When the reaction Ge-O + HCl → Ge-Cl + H-O of one molecule with one Ge-O bond in GeO2 (amorphous) (attack at the Ge of one GeO4 unit, 1.74 Å bond taken as typical, leaving O shared by 2 Ge with a bridging angle of 126°) is calculated with rev-vdW-DF2 on r2SCAN+rVV10 geometries (remark: not checked against measurements; a learned potential made the glass), the energy of the molecular precursor state relative to the gas-phase molecule plus the empty glass is -0.07 eV.

We ran r2SCAN on r2SCAN+rVV10 geometries on the reaction Si-C + HBr → Si-Br + H-C of one molecule with one Si-C bond in a-SiC:H with 42 at.% H (modeled as Si40C44H60) (at one 1.88 Å bond picked as typical, with the attacked Si bonded to 3 C and 1 Si, and the leaving C to 2 H and 2 Si at angles of 101°, 113° and 116° to the bond) (remark: not checked against measurements; the glass is a bond-switching model) and found that its energy of the molecular precursor state relative to the gas-phase molecule plus the empty glass is 2.02 eV.

We ran r2SCAN on r2SCAN+rVV10 geometries on the reaction Si-O + H2S → Si-SH + H-O of one molecule with one Si-O bond in fluorosilicate glass (SiOF) with 7% F (modelled as Si36F8O68) (at one 1.59 Å bond picked as typical, with the attacked Si bonded to 1 F and 3 O, and the leaving O to 2 Si at an angle of 153° to the bond) (remark: not checked against measurements; the glass is a bond-switching model) and found that its energy of the molecular precursor state relative to the gas-phase molecule plus the empty glass is 0.01 eV.

We ran r2SCAN on r2SCAN+rVV10 geometries on the reaction Al-O + HBr → Al-Br + H-O of one molecule with one Al-O bond in amorphous Al2SiO5 (at one 2.09 Å bond picked for a low transition state, with the attacked Al bonded to 5 O, and the leaving O to 1 Si and 2 Al at angles of 92° and 132° to the bond) (remark: not checked against measurements; a learned potential made the glass; the search is unsure in glasses with a metal) and found that its energy of the molecular precursor state relative to the gas-phase molecule plus the empty glass is -0.24 eV.